Calculated properties

4H-carborundum (P6₃mc, hexagonal), defect pair of P at the C position and vanadium at the Si position, lowest formation energy configuration for each q | DD-r2SCAN (remark: not checked against measurements) | lowest principal value of the elastic dipole tensor for q = +2, E_F = E_VBM (positive = expansive): -0.3 eV | middle principal elastic dipole moment at charge +2, Fermi level at VBM (sign convention: positive expands the crystal): 25.8 eV | highest elastic dipole principal value for the defect with charge +2, Fermi level at the top of the valence band (expansion positive): 25.8 eV
zinc-blende GaP (F-43m), Pd on Ga's site, in its lowest form at each charge | r2SCAN meta-GGA (remark: not checked against measurements) | lowest principal value of the elastic dipole tensor for q = -2, E_F = E_VBM (positive = expansive): -5.1 eV | middle principal elastic dipole moment at charge -2, Fermi level at VBM (sign convention: positive expands the crystal): 2.1 eV | highest elastic dipole principal value for the defect with charge -2, Fermi level at the top of the valence band (expansion positive): 2.1 eV